DFT results

Crystal	Symmetry	Functional	Maximum PM-phase persistent d-shell moment [μ_B]	Instantaneous d-shell moment (maximum over sites) [μ_B]
Ba3 O8 Rh2 Sr1	P3̄m1	PBEsol+DMFT	0.652	1.378